Simulation summary

Ca3Zr2NbN6 in C2/m
functional: r²SCAN
rigidity modulus: 140 GPa
modulus of elasticity in tension: 335 GPa
Poisson's ratio σ: 0.20
density: 5.17 g/cc
B: 185 GPa
universal anisotropy: 0.05

MgNi4P3 in P4/mmm
functional: r²SCAN
rigidity modulus: 57.3 GPa
modulus of elasticity in tension: 154 GPa
Poisson's ratio σ: 0.34
density: 5.82 g/cc
B: 163 GPa
universal anisotropy: 0.71